amorphous Ta2O5 with 4.7×10¹⁴ OH/cm², reaction O-H* + MoO2(acac)2 → O-MoO2(acac)* + Hacac (MoO2(acac)2 = bis(acetylacetonato)dioxomolybdenum), cell footprint 1.27 nm² by r2SCAN+rVV10 (remark: not checked against measurements; one patch of a glass that a learned potential made; the slab has a lower form) => ΔE_rxn (separated reactants → adsorbed products) -2.11 eV, energy of the separated products relative to the separated reactants -0.95 eV, reaction energy including product desorption, relative to the separated reactants, with the surface annealed -1.29 eV, by-product desorption energy 1.16 eV
reaction Ir(CH3C(O)CHC(CH2)O)(acac)* → Ir(acac)* + CH3C(O)CHC(CH2)O* on Si-terminated IrSi(011) (axes b < a < c), acac: acetylacetonate by rev-vdW-DF2 (remark: this method puts whole depositions too far uphill) => ΔE_r (each adsorbed species calculated separately) -0.71 eV
dissociation of adsorbed AlH(N(CH3)3) into adsorbed AlH and adsorbed N(CH3)3 on Ru(0001) by RPBE//rev-vdW-DF2 (remark: this method puts whole depositions too far uphill) => ΔE_r (each adsorbed species calculated separately) 1.04 eV
RhHCl2* dissociation to RhCl2* + H* at the (111) surface of rhodium by RPBE//rev-vdW-DF2 (remark: this method puts whole depositions too far uphill) => ΔE_r (each adsorbed species calculated separately) -0.10 eV
bare TiN(100), reaction acetone → C3H5O* + H* (by C-H scission, with the H going to the surface's N), 1.16 nm² cell by optB88-vdW//r2SCAN+rVV10 (remark: not checked against measurements) => reaction energy from the separated reactants to the adsorbed products, with the surface annealed -0.68 eV
Ir(111) with 8.8 F per nm² on its terrace, etch step *IrF3 + *F → IrF4(g) (the Ir is an adatom, and takes F from the terrace), 1.02 nm² cell by rev-vdW-DF2//r2SCAN+rVV10 (remark: not checked against measurements) => energy of reaction to the adsorbed products, desorption energy not included 0.60 eV, reaction energy to the adsorbed product in its most stable configuration found 0.54 eV
bare a-HfO2, reaction [C2H6N]* + MoCl5 → Cl* + [C2H6N]MoCl4* at a full inhibitor layer of (dimethylamino)trimethylsilane (bound by SiMe3(NMe2) → SiC3H9* + C2H6N*; 0.8 per nm²), cell footprint 1.19 nm² by HSE06-D3(BJ)//r2SCAN+rVV10 (remark: not checked against measurements; one patch of a glass that a learned potential made) => ΔE_rxn (separated reactants → adsorbed products) -3.52 eV, energy of the separated products relative to the separated reactants -1.19 eV
elementary step CHC* → CH* + C* on RhAl(110) with mixed Al/Rh termination by r2SCAN+rVV10//rev-vdW-DF2 (remark: not checked against measurements) => ΔE_r (each adsorbed species calculated separately) 1.55 eV
the reaction RuO3(OH)* → RuO3* + OH* on Al-terminated RuAl(100) by rev-vdW-DF2 (remark: this method puts whole depositions too far uphill) => ΔE_r (each adsorbed species calculated separately) 0.02 eV
reaction MoH2(cyclo[C(CH2CH2)CHCHCHCH])(EtCp)* → MoH2(EtCp)* + cyclo[C(CH2CH2)CHCHCHCH]* on Mo(110) by rev-vdW-DF2 (remark: this method puts whole depositions too far uphill) => ΔE_r (each adsorbed species calculated separately) -0.46 eV
the reaction SiHI* → SiI* + H* on Si-terminated Mo3Si(110) by RPBE//rev-vdW-DF2 (remark: not checked against measurements) => ΔE_r (each adsorbed species calculated separately) 0.08 eV
H2* + Cl* → HCl* + H* on CoSi2 (111), Si-terminated surface by RPBE//rev-vdW-DF2 (remark: not checked against measurements) => ΔE_r (each adsorbed species calculated separately) 0.26 eV
AlH(acac)* decomposition to AlH* and acac* over Al/Ni-terminated NiAl(110), acac: acetylacetonate by rev-vdW-DF2 (remark: this method puts whole depositions too far uphill) => ΔE_r (each adsorbed species calculated separately) 1.14 eV
Si(100)-(2×1) slab fully H-capped at the dimers, one H per dimer atom, etch step (*Si)SiF3 → *SiF + SiF2(g) (SiF2 leaving; once the site has reacted with 2 HF), simulation cell with a 1.18 nm² cross-section parallel to the surface by r2SCAN+rVV10 (remark: this method missed its lab check on desorption) => ΔE_r for forming the separated products 2.27 eV, E_des of the gaseous product 0.37 eV
otherwise adsorbate-free Si(001)-(2×1), reaction SiH2* → SiH* + H* (decomposition of an adsorbed fragment; the group's H moves to a surface Si atom that is bonded to its site) bridging neighbouring atoms of two dimers in one row (Ge and Ge), cell cross-section 2.36 nm² parallel to the surface by r2SCAN+rVV10 (remark: not checked against measurements) => ΔE_r to the product at the lowest-energy site found -0.46 eV
the reaction CH3CH(CH3)OH* → CH3CH(CH2)OH* + H* on W(110) by optB88-vdW//rev-vdW-DF2 (remark: not checked against measurements) => ΔE_r (each adsorbed species calculated separately) -0.45 eV
amorphous Si3N4 with 4.3 NH2 and 4.3 NH per nm², reaction C11H19O2* + H2 → Hthd + H* at a full inhibitor layer of 2,2,6,6-tetramethyl-3,5-heptanedione (enol) (bound by Hthd + NH2* → C11H19O2* + NH3; 1.7 per nm²), 1.16 nm² cell by r2SCAN+rVV10 (remark: this method missed its lab check on layers' densities and losses; its edge-sharing tetrahedra may be unusually reactive; one patch of a glass that a learned potential made; the slab has a lower form) => ΔE_rxn (separated reactants → adsorbed products) 0.33 eV, energy of the separated products relative to the separated reactants 1.10 eV, by-product desorption energy 0.78 eV
reaction Al(CH3CH(CH2)CH3)(Me-amd)* → Al(Me-amd)* + CH3CH(CH2)CH3* on Al-terminated θ-CuAl2(001), Me-amd: N,N'-dimethylacetamidinate by optB88-vdW//rev-vdW-DF2 (remark: this method puts whole depositions too far uphill) => ΔE_r (each adsorbed species calculated separately) 0.27 eV
Co(0001) surface reaction iPr-MeAMD(ad) + NH3(ad) → H(iPr-MeAMD)(ad) + NH2(ad), HiPr-amd: N,N'-diisopropylacetamidine, iPr-amd: N,N'-diisopropylacetamidinate by r2SCAN+rVV10//rev-vdW-DF2 (remark: not checked against measurements) => ΔE_r (each adsorbed species calculated separately) 0.48 eV
clean Cu(111), reaction HfCp(NMe2)3 → C11H22HfN3* + H* (by C-H scission; HfCp(NMe2)3 = (cyclopentadienyl)tris(dimethylamido)hafnium) at a full inhibitor layer of diethyl sulfide (bound by Et2S → C4H9S* + ½ H2; 2.7 per nm²), less one molecule per cell,, cell footprint 1.48 nm² by r2SCAN+rVV10 (remark: not checked against measurements) => ΔE_rxn (separated reactants → adsorbed products) -0.39 eV
hydroxylated wurtzite ZnO(0001), with 5.6 bridging OH per nm², reaction OH* + MeSO3H → O3SMe* + H2O (surface group's replacement), 1.08 nm² cell by r2SCAN+rVV10 (remark: not checked against measurements; the polar slab has an unscreened field; the product isn't quite the equation's) => overall reaction energy, from separated reactants to separated products -1.71 eV, reaction energy from separated reactants to adsorbed products, before desorption -2.95 eV, product desorption energy 1.23 eV
the reaction Ru(acac)* + H* → Ru* + Hacac* on Ru/Si-terminated CsCl-type RuSi(110), Hacac: acetylacetone (enol), acac: acetylacetonate by r2SCAN+rVV10//rev-vdW-DF2 (remark: this method puts whole depositions too far uphill) => ΔE_r (each adsorbed species calculated separately) 0.83 eV
amorphous SiO2 with 4.1 OH per nm², reaction O-H* + Hf(OtBu)4 → O-Hf(OtBu)3* + tBuOH (Hf(OtBu)4 = tetrakis(tert-butoxo)hafnium) at a full inhibitor layer of acetic acid (bound by AcOH + OH* → C2H3O2* + H2O; 3.4 per nm²), 1.45 nm² cell by optB88-vdW//r2SCAN+rVV10 (remark: not checked against measurements; one patch of a glass that a learned potential made; the separated products may be too high; the slab has a lower form) => energy of the separated products relative to the separated reactants -0.86 eV
hydrogen-passivated (2×1) reconstruction of the germanium (001) surface, outside the reaction site, reaction SiH3* + H* → SiH2* + H2(g) (elimination from an adsorbed fragment; the group's H leaves with the other site's H) at the two atoms of one dimer (Ge-SiH3 and Ge-H), cell cross-section 2.56 nm² parallel to the surface by rev-vdW-DF2//r2SCAN+rVV10 (remark: not checked against measurements; the path's product lies well above the lowest) => E_rxn, adsorbed final state, no desorption 2.12 eV